- 2-atom Cu nucleus on H-terminated Si(111) (1 H per top Si), lowest flat-lying form: r2SCAN+rVV10 minimum Cu–Cu distance within the cluster 2.23 Å, shortest distance to a surface H atom 1.62 Å, total Bader charge of the cluster -0.04 e, cluster-projected net spin moment, Hirshfeld scheme 0.0 μB, adhesion energy relative to the free cluster frozen in its supported geometry (positive = bound) 1.89 eV
- Cu4 adsorbed on NH2-terminated α-cristobalite SiO2(101) with 4.9 groups per nm², lowest heaped or upright form: r2SCAN+rVV10 (remark: may include a change of the surface itself; the surface is metastable, as it has a lower form) minimum Cu–Cu distance within the cluster 2.22 Å, shortest distance to a surface N atom 1.98 Å, total Bader charge of the cluster -0.08 e, cluster-projected net spin moment, Hirshfeld scheme 0.0 μB, adhesion energy relative to the free cluster frozen in its supported geometry (positive = bound) 2.47 eV